Computed values

indium gallium nitride (InGaN2) [R3m, #160], +1.2% [0001] uniaxial strain / GFN1-xTB (tight binding) / E(ε) − E(0) 0.769 meV atom⁻¹ / uniaxial stress σ (positive in tension) 1.418 GPa